Calculated properties

Nb1 Pd1 Ta1 Te6 in Cm, No. 8
functional: r²SCAN+rVV10
density: 7.711 g/cm³
mean distance to the nearest neighbour: 2.717 Å
lattice constant a: 13.70 Å
lattice constant b: 3.590 Å
lattice constant c: 11.27 Å
β of the conventional cell: 117.1 °

Au2 Ni1 Sn1 in R3m, No. 160
functional: r²SCAN
density: 12.91 g/cm³
mean distance to the nearest neighbour: 2.574 Å
lattice constant a: 4.296 Å
lattice constant c: 13.79 Å
mean distance from the Ni site to its 7 nearest neighbours: 2.605 Å

Cd2 Hg3 Se5 in R-3m, No. 166
functional: r²SCAN
density: 8.609 g/cm³
mean distance to the nearest neighbour: 2.855 Å
lattice constant a: 4.051 Å
lattice constant c: 49.72 Å
mean distance from the Se site to its 6 nearest neighbours: 2.867 Å

Pt2 S1 Se5 Zr1 in P3m1, No. 156
functional: r²SCAN+D3(BJ)
density: 7.593 g/cm³
mean distance to the nearest neighbour: 2.546 Å
lattice constant a: 3.707 Å
lattice constant c: 16.69 Å
mean distance from the Zr site to its 6 nearest neighbours: 2.675 Å

Ge2 N1 Zr6 in P-31m, No. 162
functional: r²SCAN
density: 6.362 g/cm³
mean distance to the nearest neighbour: 2.414 Å
lattice constant a: 6.256 Å
lattice constant c: 5.441 Å
mean distance from the Ge site to its 6 nearest neighbours: 2.637 Å

Be3 Hg2 S8 Zn3 in P3m1, No. 156
functional: HSE
density: 4.792 g/cm³
mean distance to the nearest neighbour: 2.232 Å
lattice constant a: 3.745 Å
lattice constant c: 25.12 Å
mean distance from the Be site to its 4 nearest neighbours: 2.204 Å

Ga2 In1 Ni6 in C2/m, No. 12
functional: r²SCAN
density: 9.165 g/cm³
mean distance to the nearest neighbour: 2.445 Å
lattice constant a: 4.373 Å
lattice constant b: 12.96 Å
lattice constant c: 4.398 Å
β of the conventional cell: 118.2 °

I1 O6 Sc1 Si1 in P312, No. 149
functional: r²SCAN
density: 5.153 g/cm³
lattice constant a: 5.110 Å
lattice constant c: 4.218 Å
mean distance from the Si site to its 6 nearest neighbours: 1.829 Å

F5 O1 Zr2 in I4/mmm, No. 139
functional: r²SCAN
density: 3.386 g/cm³
mean distance to the nearest neighbour: 2.046 Å
lattice constant a: 5.925 Å
lattice constant c: 8.197 Å
mean distance from the Zr site to its 6 nearest neighbours: 2.082 Å

Nb1 Pd2 Si4 Zr1 in Pm, No. 6
functional: GGA-PBEsol
density: 6.826 g/cm³
mean distance to the nearest neighbour: 2.502 Å
lattice constant a: 4.826 Å
lattice constant b: 3.691 Å
lattice constant c: 6.958 Å
β of the conventional cell: 91.06 °

W3Pt2 in P63/mmc
functional: GGA-PBEsol
density: 17.38 g/cm³
mean distance to the nearest neighbour: 2.616 Å
lattice constant a: 3.901 Å
lattice constant c: 13.66 Å
mean distance from the W site to its first shell of neighbours: 2.643 Å

Zn2HgSSe2 in Cmc21
functional: GGA-PBEsol
density: 6.205 g/cm³
mean distance to the nearest neighbour: 2.397 Å
lattice constant a: 12.03 Å
lattice constant b: 6.996 Å
lattice constant c: 6.631 Å
mean distance from the Zn site to its 4 nearest neighbours: 2.413 Å

Cr1 Ti1 V4 in F-43m, No. 216
functional: GGA-PBEsol
density: 6.223 g/cm³
mean distance to the nearest neighbour: 2.566 Å
lattice constant a: 6.869 Å
mean distance from the Cr site to its 16 nearest neighbours: 2.880 Å

Ca1 O3 Pd1 in P6_3mc, No. 186
functional: HSE
density: 4.721 g/cm³
mean distance to the nearest neighbour: 2.030 Å
lattice constant a: 5.466 Å
lattice constant c: 5.288 Å
mean distance from the Pd site to its 6 nearest neighbours: 1.981 Å

carbon tetraiodide in C2/c, No. 15
functional: r²SCAN+D3(BJ)
density: 4.478 g/cm³
mean distance to the nearest neighbour: 2.177 Å
lattice constant a: 10.92 Å
lattice constant b: 6.951 Å
lattice constant c: 10.78 Å
β of the conventional cell: 109.6 °
measured: CI4 (phase not stated): density = 4.34 g/cm³

Ge4 Mg1 Sr1 in P6/mmm, No. 191
functional: r²SCAN
density: 5.053 g/cm³
mean distance to the nearest neighbour: 2.815 Å
lattice constant a: 4.745 Å
lattice constant c: 6.783 Å
mean distance from the Ge site to its first shell of neighbours: 2.804 Å

Au1 Cu1 Sb1 in P2_13, No. 198
functional: GGA-PBEsol
density: 11.08 g/cm³
mean distance to the nearest neighbour: 2.638 Å
lattice constant a: 6.119 Å
mean distance from the Cu site to its 4 nearest neighbours: 2.646 Å

Co1 Fe3 Ge4 Y2 in C222, No. 21
functional: GGA-PBEsol
density: 7.480 g/cm³
mean distance to the nearest neighbour: 2.456 Å
lattice constant a: 5.598 Å
lattice constant b: 9.839 Å
lattice constant c: 5.600 Å
mean distance from the Co site to its 4 nearest neighbours: 2.303 Å

Ge1 I2 Sc2 in R-3m, No. 166
functional: r²SCAN+D3(BJ)
density: 4.901 g/cm³
mean distance to the nearest neighbour: 2.830 Å
lattice constant a: 3.995 Å
lattice constant c: 30.61 Å
mean distance from the I site to its 3 nearest neighbours: 2.987 Å

Cu2InGaO4 in P-6m2
functional: r²SCAN
density: 6.356 g/cm³
mean distance to the nearest neighbour: 1.902 Å
lattice constant a: 3.132 Å
lattice constant c: 23.10 Å
mean distance from the In site to its 6 nearest neighbours: 2.141 Å

Se3 Si1 in P2_1/m, No. 11
functional: r²SCAN+rVV10
density: 4.386 g/cm³
mean distance to the nearest neighbour: 2.360 Å
lattice constant a: 6.287 Å
lattice constant b: 3.402 Å
lattice constant c: 9.739 Å
β of the conventional cell: 105.6 °

Ga1 In3 Te4 in P3m1, No. 156
functional: r²SCAN+D3(BJ)
density: 5.556 g/cm³
mean distance to the nearest neighbour: 2.749 Å
lattice constant a: 4.252 Å
lattice constant c: 17.65 Å
mean distance from the Te site to its 3 nearest neighbours: 2.805 Å

Mn1 Se8 Ti1 in P422, No. 89
functional: r²SCAN
density: 5.669 g/cm³
mean distance to the nearest neighbour: 2.555 Å
lattice constant a: 5.785 Å
lattice constant c: 6.428 Å
mean distance from the Se site to its 5 nearest neighbours: 2.697 Å

La1 Li2 S4 Y1 in I-4m2, No. 119
functional: r²SCAN
density: 3.447 g/cm³
mean distance to the nearest neighbour: 2.760 Å
lattice constant a: 5.575 Å
lattice constant c: 11.47 Å
mean distance from the La site to its 6 nearest neighbours: 2.824 Å